DFT results

- LaN₂ (I4/mmm): HSE06 density of states within about 0.2 eV of the Fermi level 0.506 states/eV per atom, mean Fermi velocity 5.676 10⁵ m/s
- ZnAgAu₂ (R-3m): PBEsol density of states within about 0.2 eV of the Fermi level 0.288 states/eV per atom, mean Fermi velocity 10.82 10⁵ m/s, shear modulus (Hill average) 28.05 GPa, Young's modulus (Hill average) 78.96 GPa, elastic constant C11 180.0 GPa, elastic constant C12 125.1 GPa
- VCaB₄ (P6/mmm), lattice fixed to that of CaNbB₄: r2SCAN+rVV10 density of states within about 0.2 eV of the Fermi level 0.419 states/eV per atom, Drude plasma energy (mean over directions) 3.940 eV, Drude plasma energy (in the basal plane) 4.384 eV, Drude plasma energy (along c) 2.852 eV, resistivity times mean free path, ρλ (mean over directions) 12.56 10⁻¹⁶ Ω m², resistivity times mean free path, ρλ (in the basal plane) 10.62 10⁻¹⁶ Ω m²
- Ga₂Pt₂CaSr (P-3m1): r2SCAN density of states within about 0.2 eV of the Fermi level 0.553 states/eV per atom, Drude plasma energy (mean over directions) 5.517 eV, Drude plasma energy (in the basal plane) 6.415 eV, Drude plasma energy (along c) 3.002 eV, resistivity times mean free path, ρλ (mean over directions) 12.48 10⁻¹⁶ Ω m², resistivity times mean free path, ρλ (in the basal plane) 9.610 10⁻¹⁶ Ω m²
- Ru2Si3 (I4/mmm): LDA density of states within about 0.2 eV of the Fermi level 0.889 states/eV per atom, largest spin moment on one atom 0.000 μB
- Mo2AlRh (Pmm2): mBEEF density of states within about 0.2 eV of the Fermi level 0.573 states/eV per atom, mean Fermi velocity 3.807 10⁵ m/s
- ZnTiSc₂N (P4/mmm): r2SCAN density of states within about 0.2 eV of the Fermi level 0.443 states/eV per atom, Drude plasma energy (mean over directions) 2.959 eV, Drude plasma energy (in the basal plane) 2.617 eV, Drude plasma energy (along c) 3.545 eV, resistivity times mean free path, ρλ (mean over directions) 19.96 10⁻¹⁶ Ω m², resistivity times mean free path, ρλ (in the basal plane) 24.86 10⁻¹⁶ Ω m²
- Pd₅SbGe (P4/mmm): vdW-DF3-opt2 density of states within about 0.2 eV of the Fermi level 0.381 states/eV per atom
- La2HfZrGe2 (Immm): r2SCAN density of states within about 0.2 eV of the Fermi level 1.243 states/eV per atom
- ZrSc₂O (Cmmm): HISS density of states within about 0.2 eV of the Fermi level 0.531 states/eV per atom, mean Fermi velocity 4.478 10⁵ m/s
- Ir₃Cu (Cmmm): PBEsol density of states within about 0.2 eV of the Fermi level 1.519 states/eV per atom, mean Fermi velocity 3.196 10⁵ m/s
- GaAgZr (P-6m2): PBEsol density of states within about 0.2 eV of the Fermi level 0.679 states/eV per atom, mean Fermi velocity 3.819 10⁵ m/s, shear modulus (Hill average) 62.44 GPa, Young's modulus (Hill average) 160.4 GPa, elastic constant C11 231.1 GPa, elastic constant C12 87.20 GPa
- CuPt₃ (P4/mmm): MGGAC density of states within about 0.2 eV of the Fermi level 1.241 states/eV per atom, mean Fermi velocity 3.675 10⁵ m/s
- MoTa₃N₂ (P3m1): PBEsol density of states within about 0.2 eV of the Fermi level 0.494 states/eV per atom, shear modulus (Hill average) 116.5 GPa, Young's modulus (Hill average) 307.7 GPa, elastic constant C11 442.5 GPa, elastic constant C12 145.1 GPa, elastic constant C13 242.3 GPa
- RuMoTi₂ (Fm-3m): LDA density of states within about 0.2 eV of the Fermi level 0.912 states/eV per atom, mean Fermi velocity 5.022 10⁵ m/s, shear modulus (Hill average) 77.90 GPa, Young's modulus (Hill average) 209.4 GPa, elastic constant C11 372.5 GPa, elastic constant C12 149.0 GPa
- 1T-PtTe₂: WC density of states within about 0.2 eV of the Fermi level 0.420 states/eV per atom, mean Fermi velocity 5.131 10⁵ m/s